DFT results

| formula | space group | case | method | remark | result | experiment |
|---|---|---|---|---|---|---|
| Sc$_3$GaC | Pm-3m, no. 221 | - | RPBE | - | B$_0$ 94 GPa | - |
| Mg$_3$CdZn$_2$O$_6$ | Cm, no. 8 | +2.4% (001) biaxial strain | MACE-MPA-0 (machine-learned potential) | - | average volume per atom 13.2 Å³/atom | - |
| ordered Ba$_{0.5}$Sr$_{0.5}$Mg$_2$Bi$_2$ | P-3m1, no. 164 | +2.4% uniaxial deformation along [1-100] | DFT (PBEsol) | doubtful: the gap is so narrow that the bands may be inverted | hole conductivity effective mass (directional harmonic mean) 0.067 m0 | - |
| Sn$_2$GeC | P-4m2, no. 115 | - | DFT (PBE) | - | DOS within ~0.2 eV of E$_F$ 0.195 states/eV per atom; mean magnitude of the group velocity on the Fermi surface 3.637 10⁵ m/s | - |
| AgAl$_3$ | P4/mmm, no. 123 | - | DFT (PBE) | - | lowest ω$_{opt}$(Γ) (< 0 if imaginary) 67.72 1/cm | - |
| Zr$_2$V$_3$Ni | R-3m, no. 166 | - | MACE-MPA-0 (machine-learned potential) | - | B$_0$ 125 GPa | - |
| hafnium disulfide | - | two-dimensional crystal, at the lattice parameters of PtS$_2$ | r2SCAN meta-GGA | - | ionization potential 6.48 eV | - |
| ordered Ga$_{0.2}$Al$_{0.8}$Sb | Imm2, no. 44 | ε$_{biax}$ = +1.5% in the (100) plane, all other strains zero | HSE06@PBE | doubtful: the k-mesh, or the interpolation on it, may be too coarse | computed bandgap energy 1.48 eV | Ga0.2Al0.8Sb (alloy, F-43m): band gap = 1.49 eV (300 K, cast ingot, p-type 8.6e17 to 2.8e18 cm-3, optical) |
| Ge2Ga2Te5 | P-3m1 | +2.4% biaxial strain in the (0001) plane | rVV10 | doubtful | strain energy 6.740 meV per atom | - |
| SnSi$_2$Ge$_3$ | P3m1, no. 156 | +0.5% uniaxial deformation along [0001] | B3LYP | - | computed bandgap energy 1.04 eV | - |
| ScHS2 | Cmc21 | - | PET-OMat-S+D3(BJ) (machine-learned potential) | - | lowest ω$_{opt}$(Γ) (< 0 if imaginary) 91.58 1/cm | - |
| CdBrI | - | two-dimensional crystal, -0.8% in-plane biaxial strain | PBE0@PBE | doubtful | ionization potential 7.36 eV | - |
| NbVN2 | Pmm2 | +0.8% biaxial strain in the (001) plane | DFT (PBE) | without LO-TO splitting | highest optical phonon frequency at Γ 608 1/cm | - |
| ordered Sn$_{0.5}$GeSi$_{1.5}$N$_4$ | Pm, no. 6 | - | DFT (PBEsol) | - | electron effective mass m* 0.35 m0 | - |
| ordered Sc$_{0.25}$Ga$_{0.5}$Al$_{0.25}$N | Pm, no. 6 | - | DFT (PBE) | - | average volume per atom 12.2 Å³/atom | - |
| CdMnTe$_2$ | P-3m1, no. 164 | - | r2SCAN meta-GGA | not the ground state | formation energy from the elements -0.45 eV atom⁻¹ | - |